transition-state theory on optB88-vdW//r2SCAN+rVV10 (no better than guessing on published processes) gives the initial uptake of bis(ethylcyclopentadienyl)ruthenium after the inhibitor butylphosphonic acid (100 Pa; a layer with a one-molecule gap in each cell wherever it stays, which leaves SiOCH with none) on TiN(111), with a full layer of O in the places of the next N, and H on one O in three versus methylated amorphous SiO2 (a model of SiOCH), with 2.8 Si-CH3 and 1.4 OH per nm² (precursor at 10 Pa) (remark: r2SCAN+rVV10 missed its lab check on sticking probabilities; first steps on ideal surfaces, not a film's selectivity; one patch of a glass that a learned potential made; the slab may have a lower form; this approach missed its lab check on selectivity; uptake on SiOCH may be too high; uptake on oxidised TiN is rough) a decimal log of the ratio of uptake rates on oxidized TiN and on SiOCH at 250 °C of 3.9 and a decimal log of the ratio of uptake rates on oxidized TiN and on SiOCH at 350 °C of 2.5.